Task: estimate the PBEsol result for Y4AgAu3Te2 (Imm2).
Answer: mean Au–neighbor distance (3 nearest neighbors) 2.635 angstrom

Q: What does PBEsol give for BaCaAgAuBi2 (C2/m)?
A: The mean Au–neighbor distance (3 nearest neighbors) is 2.831 angstrom and the mean Ag–neighbor distance (3 nearest neighbors) is 2.845 angstrom.

Q: What does r2SCAN give for Sr2AgAuBi2 (Cm)?
A: The mean Au–neighbor distance (3 nearest neighbors) is 2.832 angstrom and the mean Ag–neighbor distance (3 nearest neighbors) is 2.820 angstrom.